Simulation summary

DFT-r2SCAN predicts that cubic cesium hexaiodozirconate has an E_form of -1.6 eV atom⁻¹.

HSE06@PBE gives Sn3GeO8 (Cmmm) a calculated widest band gap in the vicinity of the Fermi level of 2.303 eV and a calculated energy of the lowest unoccupied state relative to the highest occupied state of 2.303 eV.